Simulation summary

r2SCAN-D4//ωB97X-D3(BJ) gives the gas-phase dissociation AsH2(OtBu) → AsH2 + OtBu (remark: not checked against measurements) a bond dissociation energy (BDE) at 0 K of 2.58 eV.
ωB97M-V//ωB97X-D3(BJ) gives the SnF(OH)₂ + OH dissociation channel of the isolated SnF(OH)₃ molecule (remark: not checked against measurements) a bond dissociation energy (BDE) at 0 K of 3.68 eV.
ωB97M-V//ωB97X-D3(BJ) predicts that the gas-phase dissociation ZrCl3(NEt2) → ZrCl3 + NEt2 (remark: not checked against measurements) has a bond dissociation energy (BDE) at 0 K of 3.84 eV.
ωB97M-V//ωB97X-D3(BJ) predicts that SnCl(NH₂) → Sn(NH₂) + Cl (gas phase) (remark: not checked against measurements) has a bond dissociation energy (BDE) at 0 K of 4.11 eV.
ωB97M-V//ωB97X-D3(BJ) gives the gas-phase dissociation isoprene → CH2CHC(CH2)2 + H (parent molecule: 2-methyl-1,3-butadiene) (remark: not checked against measurements) a bond dissociation energy (BDE) at 0 K of 3.82 eV.
CCSD(T)//ωB97X-D3(BJ) predicts that the gas-phase dissociation InMe(OEt) → InMe + OEt (remark: not checked against measurements; a structure keeps a stray imaginary mode) has a bond dissociation energy (BDE) at 0 K of 1.86 eV.
r2SCAN-D4//ωB97X-D3(BJ) predicts that the gas-phase dissociation ZrF2(NMe2)2 → ZrF(NMe2)2 + F (remark: not checked against measurements) has a bond dissociation energy (BDE) at 0 K of 6.65 eV.
B2GP-PLYP-D3(BJ)//ωB97X-D3(BJ) gives the MnBr(CO)₂ + CO dissociation channel of the isolated MnBr(CO)₃ molecule (remark: not checked against measurements; spin-contaminated) a bond dissociation energy (BDE) at 0 K of 1.76 eV.